First-principles data

## Sc3Cu3GeSi2 (P-62m)
r2SCAN results
phonon energy at which the cumulative resistivity at 77 K reaches 50% of its total: 15 meV